r2SCAN+rVV10//rev-vdW-DF2 gives the reaction HCOOH* → HCOO* + H* on Ru(0001) precovered with 1.9 (EtCp) per nm² (1.59 nm² cell) (remark: the same calculation in rev-vdW-DF2 missed its lab check on clean surfaces' barriers) an activation barrier from the adsorbed reactant of 0.15 eV and a reverse activation barrier from the separately adsorbed products of 1.66 eV. r2SCAN+rVV10//rev-vdW-DF2 gives the reaction Mo(CH3NCH2)(N(CH3)2)* → Mo(N(CH3)2)* + CH3NCH2* on Mo(111) (remark: the same calculation in rev-vdW-DF2 missed its lab check) an activation barrier from the adsorbed reactant of 0.69 eV. RPBE//rev-vdW-DF2 predicts that the reaction Ir(EtCp)(cod)* → Ir(cyclo[C(CHCH3)CHCHCHCH])(cod)* + H* on Ir(111) precovered with 5.6 NH per nm² (1.61 nm² cell, cod: 1,5-cyclooctadiene) (remark: the layer has a lower arrangement that the search missed; the layer rearranges into a lower form than its reference; the search may have missed a lower arrangement of the layer; the reactant is unbound in this method, so this means little) has an activation barrier from the adsorbed reactant of 1.57 eV. optB88-vdW//rev-vdW-DF2 gives decomposition of adsorbed CNC(CH2)NC to adsorbed CH2CNC and adsorbed CN on the Rh(111) surface (remark: the same calculation in rev-vdW-DF2 missed its lab check) an activation barrier from the adsorbed reactant of 1.32 eV. rev-vdW-DF2 gives the reaction cyclo[CH2CH2CH2CH2CH]* → cyclo[CH2CH2CH2CHCH]* + H* on Ni-terminated δ-Ni2Si(100) (axes b < a < c) (remark: this method missed its lab check) an activation barrier from the adsorbed reactant of 0.06 eV. rev-vdW-DF2 predicts that the reaction Cu(CH3N(CH3)CH2CH(CH2)O)(dmap)* → Cu(dmap)* + CH3N(CH3)CH2CH(CH2)O* on Al-terminated θ-CuAl2(001) (dmap: 1-dimethylamino-2-propoxide) (remark: this method missed its lab check; a bond is so stretched that an adsorbate may be little more than its pieces; the barrier may be too low, as DFT didn't follow the whole path) has an activation barrier from the adsorbed reactant of 0.16 eV.